First-principles data

We ran rev-vdW-DF2 on AlHCl2 adsorbed on Al-terminated Al3Ta(110) and found that its shortest adsorbate-surface Al-Al bond length is 2.62 Å, its shortest Al–Ta bond length between adsorbate and surface is 2.68 Å, its shortest Cl–Al bond length between adsorbate and surface is 2.63 Å, its shortest H–Al bond length between adsorbate and surface is 1.76 Å, its d<sub>max</sub>(Al-Cl) within the adsorbate is 2.25 Å and its d_Al–H of the adsorbed species is 1.77 Å.

We ran rev-vdW-DF2 on AlBrCl adsorbed on the Al/Sc-terminated Al<sub>3</sub>Sc(111) surface and found that its shortest adsorbate-surface Al-Al bond length is 2.66 Å, its shortest Al–Sc bond length between adsorbate and surface is 2.96 Å, its shortest Br–Sc bond length between adsorbate and surface is 2.81 Å, its d_Al–Br of the adsorbed species is 2.42 Å and its d_Al–Cl of the adsorbed species is 2.12 Å.

We ran rev-vdW-DF2 on Al(N(CH3)2)2(CH3) adsorbed on Al-terminated γ-TiAl(110) and found that its shortest adsorbate-surface Al-Al bond length is 2.83 Å, its shortest Al–Ti bond length between adsorbate and surface is 2.97 Å, its shortest N–Al bond length between adsorbate and surface is 2.00 Å, its d_Al–C of the adsorbed species is 1.99 Å, its d_Al–N of the adsorbed species is 2.03 Å and its d_C–N of the adsorbed species is 1.48 Å.

We ran rev-vdW-DF2 on AlH(Me-amd) adsorbed on Al-terminated RuAl(100) (Me-amd: N,N'-dimethylacetamidinate) (remark: some starts fell apart, so it may be short-lived) and found that its shortest adsorbate-surface Al-Al bond length is 2.54 Å, its shortest Al–Ru bond length between adsorbate and surface is 2.94 Å, its shortest N–Al bond length between adsorbate and surface is 2.06 Å, its shortest H–Al bond length between adsorbate and surface is 1.76 Å, its d_Al–N of the adsorbed species is 2.06 Å and its d<sub>max</sub>(C-N) within the adsorbate is 1.48 Å.

We ran rev-vdW-DF2 on adsorbed AlI<sub>2</sub> on Al-terminated θ-CuAl<sub>2</sub>(001) and found that its shortest adsorbate-surface Al-Al bond length is 2.54 Å, its shortest I–Al bond length between adsorbate and surface is 2.97 Å and its d_Al–I of the adsorbed species is 2.66 Å.

We ran rev-vdW-DF2 on Al(CH3CH(CH2)CH3)2(CH3) adsorbed on Al-terminated Al3Ti(110) (remark: some starts fell apart, so it may be short-lived) and found that its shortest adsorbate-surface Al-Al bond length is 2.68 Å, its shortest Al–Ti bond length between adsorbate and surface is 3.24 Å, its shortest C–Al bond length between adsorbate and surface is 2.15 Å, its d<sub>max</sub>(Al-C) within the adsorbate is 2.28 Å and its longest carbon-carbon bond length in the adsorbate is 1.54 Å.